When the (110) surface of Rb3As2 (C2/c) (12.6 Å film) is calculated with N12, the DOS near EF (about ±0.2 eV) is 0.946 states/eV per atom.
When a (100)-oriented surface of InAu7Ge2 (I4/mmm, #139) (8.7 Å film) is calculated with DFT-r2SCAN, the DOS near EF (about ±0.2 eV) is 0.278 states/eV per atom.
We ran HSE06+D3(BJ) on a 2D sheet of TaW2S4Se2 (Cm, #8) (2 layers) and found that its DOS near EF (about ±0.2 eV) is 0.253 states/eV per atom.
When a (100)-oriented surface of IrPdZnSn (I-4m2, #119) (10.3 Å film) is calculated with DFT (LDA), the DOS near EF (about ±0.2 eV) is 0.407 states/eV per atom.